DFT results

1. the gas-phase oxidative addition Ru(cod)(CO)2 + SiH4 → RuH(SiH3)(cod)(CO)2, cod: 1,5-cyclooctadiene: ωB97X-D3(BJ) (remark: the path may end in a higher isomer of the product) Hirshfeld charge on the Ru in the product 0.25 e
2. the gas-phase reaction Ru(chd)(CO)2 + SiH3OH → RuH(OSiH3)(chd)(CO)2, second reactant: a molecular model of a lone silanol, in its smallest model; surface modeled: silica; chd: 1,3-cyclohexadiene: ωB97X-D3(BJ) (remark: the path may end in a higher isomer of the product) Hirshfeld charge on the Ru in the product 0.37 e
3. gas-phase reaction Ru(dmbd)(CO)2 + Si(NH2)4 → RuH(NHSi(NH2)3)(dmbd)(CO)2, second reactant: a molecular model of an amino group; surface modeled: silicon nitride; dmbd: 2,3-dimethylbutadiene: ωB97X-D3(BJ) (remark: the new group bends back onto the metal, which a surface may not allow; the path may end in a higher isomer of the product) Hirshfeld charge on the Ru in the product 0.32 e
4. addition reaction RuO4 + NH3 → RuO2(NH2O)(OH) in the gas phase: ωB97X-D3(BJ) Hirshfeld charge on the Ru in the product 0.87 e, Hirshfeld charge on the N in the product -0.16 e